First-principles data

crystal & space group & system & theory & remark & result & expt. \\
\hline
CdSnPSb & R3m, rhombohedral & under an applied pressure of 2 GPa & GGA-PBEsol & - & a 4.317 Å; c-axis length 21.43 Å; ρ 5.530 g/cm^3; average distance from each atom to its closest neighbor 2.589 Å; smallest first-neighbour distance of phosphorus 2.514 Å; maximum first-shell P–neighbour separation r_max 2.637 Å & - \\
famatinite-type Cu3AsSe4 & - & - & GGA-PBE & - & a 5.638 Å; c-axis length 11.19 Å; ρ 5.427 g/cm^3; average distance from each atom to its closest neighbor 2.421 Å; smallest first-neighbour distance of selenium 2.407 Å; maximum first-shell Se–neighbour separation r_max 2.506 Å & a = 5.57, c = 10.957 Å (tetragonal, sphalerite-like), density 5.61 g/cm³ \\
KLiBi2O6 & R32 & -2% uniaxial strain along [1-100] & GGA-PBEsol & - & a 5.666 Å; c-axis length 14.36 Å; ρ 6.903 g/cm^3; average distance from each atom to its closest neighbor 2.137 Å; smallest first-neighbour distance of bismuth 2.079 Å; maximum first-shell Bi–neighbour separation r_max 2.153 Å & - \\
CoAuAs2S2 & P21, monoclinic & (010)-plane biaxial strain: -1.5% & GGA-PBE & - & a 5.789 Å; cell length b 5.992 Å; c-axis length 5.874 Å; ρ 7.658 g/cm^3; average distance from each atom to its closest neighbor 2.341 Å; smallest first-neighbour distance of arsenic 2.307 Å & - \\
ThB12 & Fm-3m & - & r²SCAN & - & a 7.598 Å; ρ 5.477 g/cm^3; average distance from each atom to its closest neighbor 1.831 Å; smallest first-neighbour distance of boron 1.748 Å; maximum first-shell B–neighbour separation r_max 1.812 Å & a = 7.612 Å (fcc) \\
PtPdNi2Ge4 & Pm, monoclinic & (001)-plane biaxial strain: +1% & r²SCAN & - & a 5.596 Å; cell length b 3.598 Å; c-axis length 5.974 Å; ρ 9.794 g/cm^3; average distance from each atom to its closest neighbor 2.423 Å; smallest first-neighbour distance of platinum 2.415 Å & - \\
InCu3O2 & P2 & +2.4% uniaxial strain along [100] & GGA-PBE & doubtful & a 4.762 Å; smallest first-neighbour distance of indium 2.408 Å; maximum first-shell In–neighbour separation r_max 2.570 Å & - \\
ScBN2 & C2/m & - & GGA-PBE & - & a 11.20 Å; cell length b 2.702 Å; c-axis length 5.508 Å; ρ 3.701 g/cm^3; average distance from each atom to its closest neighbor 1.653 Å; angle between the a and c axes of the conventional cell 115.7 ° & - \\